Computed values

## non-crystalline Si-N (49 at.% N, balance Si, density 2.488 g/cm³)
r²SCAN with HSE06's shift results
remark: a learned potential made the glass; this method failed a lab check: refractive index
optical constant n at 633 nm: 2.410

## non-crystalline Al0.6Y0.4O1.5
r²SCAN+rVV10 results
remark: a learned potential made the glass; this method failed its lab check; its conductivities tend to be low
Allen-Feldman thermal conductivity at 100 K: 0.460 W/(m K)
Allen-Feldman thermal conductivity at 150 K: 0.666 W/(m K)
Allen-Feldman thermal conductivity at 200 K: 0.816 W/(m K)
Allen-Feldman thermal conductivity at 250 K: 0.923 W/(m K)
Allen-Feldman thermal conductivity at 400 K: 1.10 W/(m K)
Allen-Feldman thermal conductivity at 500 K: 1.15 W/(m K)

## non-crystalline hafnium lanthanum silicon aluminum oxynitride (La/(Hf+La+Si+Al) = 0.23, Si/(Hf+La+Si+Al) = 0.14, Al/(Hf+La+Si+Al) = 0.05, N/(N+O) = 0.5)
r²SCAN+rVV10 results
remark: a learned potential made the glass
site-averaged Al Born charge: 2.85 e
site-averaged Hf Born charge: 4.57 e
site-averaged La Born charge: 4.27 e
site-averaged N Born charge: -3.10 e
site-averaged O Born charge: -2.59 e
site-averaged Si Born charge: 3.35 e

## amorphous Sb28Se62Te10
r²SCAN+rVV10 results
remark: a learned potential made the glass
isochoric specific heat capacity from harmonic phonons at 500 K: 0.257 J/(g K)
isochoric specific heat capacity from harmonic phonons at 600 K: 0.258 J/(g K)

## amorphous SiO2, Sr on Si's site, mean over sites
r2SCAN results
remark: the same calculation in HSE06 failed its lab check; a learned potential made the glass
(0/-1) level relative to the valence band maximum: 2.67 eV
(-1/-2) level relative to the valence band maximum: 3.14 eV
(0/-2) level relative to the valence band maximum: 2.90 eV

## non-crystalline In0.64Ge0.3Sn0.06O1.68
r²SCAN+rVV10 results
remark: a learned potential made the glass
isochoric specific heat capacity from harmonic phonons at 500 K: 0.461 J/(g K)
isochoric specific heat capacity from harmonic phonons at 600 K: 0.477 J/(g K)

## amorphous Hf68Al17Si15 oxynitride with 50% N
r²SCAN+rVV10 results
remark: a learned potential made the glass
isochoric specific heat capacity from harmonic phonons at 500 K: 0.356 J/(g K)
isochoric specific heat capacity from harmonic phonons at 600 K: 0.371 J/(g K)

## amorphous Hf2Si2O5N2, S on O's site, mean over sites
HSE06 results
remark: this method missed its lab check in oxides; a learned potential made the glass
vertical level position in the gap measured from EV, charge change +1 to 0: 2.04 eV
vertical charge transition level below the CBM, charge +1 to 0: 2.30 eV